Computed values

* 3C-elemental silver, (0 0 1) surface plane, slab thickness = 12.4 Å: PET-OMAD-S (machine-learned potential) surface energy γ 1.16 J m-2; vs experiment: Ag (Fm-3m): mean surface energy 1.14 J/m²
* Mg₂Ge₃O₈ [C2/m], (1 0 0) surface plane, slab thickness = 9.7 Å: rigid-ion Morse (force field) surface energy γ 0.94 J m-2
* HfTa₂Ge₆ [C222], (0 0 1) surface plane, slab thickness = 20.5 Å: DFT-PBEsol surface energy γ 2.16 J m-2
* Ti₂IrNiGe₂ [Pmn2₁], (1 0 0) surface plane, slab thickness = 5.8 Å: DFT-r2SCAN surface energy γ 2.18 J m-2
* L12 Fe₃Ga, (1 1 1) surface plane, slab thickness = 6.2 Å: DFT-PBEsol surface energy γ 2.20 J m-2
* ordered In₀.₅Ga₀.₅P [P3m1], (112̄0) surface plane, slab thickness = 4.0 Å: DFT-PBEsol surface energy γ 0.55 J m-2
* wurtzite cuprous chloride, (101̄0) surface plane, slab thickness = 6.6 Å: BLYP (remark: doubtful: it includes the strain energy of another functional's geometry) surface energy γ 0.07 J m-2
* ordered Sc₀.₆Al₀.₄N [Immm], (0 1 0) surface plane, slab thickness = 6.6 Å: DFT-r2SCAN (remark: doubtful: it includes the strain energy of another functional's geometry) surface energy γ 1.23 J m-2
* KYS₂ [R3̄m], (112̄0) surface plane, slab thickness = 6.1 Å: SCAN (remark: doubtful: it includes the strain energy of another functional's geometry) surface energy γ 0.87 J m-2
* HInO₂ [Pmn2₁], (1 0 0) surface plane, slab thickness = 13.3 Å: PBE+D3 (remark: doubtful: it includes the strain energy of another functional's geometry) surface energy γ 1.31 J m-2
* CdPbSSe [R3m], (112̄0) surface plane, slab thickness = 6.1 Å: PET-OMAD-S (machine-learned potential) surface energy γ 0.36 J m-2
* antifluorite diiridium phosphide, (1 1 1) surface plane, slab thickness = 16.1 Å: PET-OMat-S (machine-learned potential) surface energy γ 1.92 J m-2
* TiW2 [P-3m1], (11-20) surface, 11.1 Å film: EAM (force field) surface energy γ 2.06 J m-2
* ThSbTe [P4/nmm], (1 0 0) surface plane, slab thickness = 8.8 Å: DFT-PBEsol surface energy γ 0.82 J m-2
* bismuth antimonide [R3m], (112̄0) surface plane, slab thickness = 6.7 Å: DFT-PBE (remark: doubtful: it includes the strain energy of another functional's geometry) surface energy γ 0.40 J m-2
* ordered In₀.₈Ga₀.₂P₀.₆Sb₀.₄ [R3m], (112̄0) surface plane, slab thickness = 8.5 Å: DFT-PBEsol surface energy γ 0.42 J m-2
* AgCuIn₄ [I422], (1 0 0) surface plane, slab thickness = 10.2 Å: PET-MAD-S 1.6 (machine-learned potential) surface energy γ 0.59 J m-2
* InGa2P3 [Imm2], (100) surface, 7.9 Å film: DFT-PBEsol surface energy γ 0.77 J m-2
* orthorhombic lanthanum scandium oxide [Pnma], (1 0 0) surface plane, slab thickness = 5.8 Å: r²SCAN+D3(BJ) surface energy γ 1.43 J m-2
* Pb₄SnSe₅ [I4/mmm], (1 0 0) surface plane, slab thickness = 6.4 Å: r²SCAN+rVV10 (remark: doubtful: it includes the strain energy of another functional's geometry) surface energy γ 0.66 J m-2
* RuFe₂Ni [P4/mmm], (1 1 0) surface plane, slab thickness = 8.4 Å: DFT-PBEsol (remark: doubtful: it includes the strain energy of another functional's geometry) surface energy γ 2.63 J m-2
* silicon dicarbide [P3̄m1], (112̄0) surface plane, slab thickness = 5.8 Å: Tersoff (force field) surface energy γ 0.93 J m-2
* WMoO4 [Cmmm], (010) surface, 7.0 Å film: DFT-PBE surface energy γ 1.14 J m-2
* europium(II) oxide [Fm3̄m], (1 1 0) surface plane, slab thickness = 5.3 Å: DFT-r2SCAN (remark: doubtful: it includes the strain energy of another functional's geometry) surface energy γ 1.28 J m-2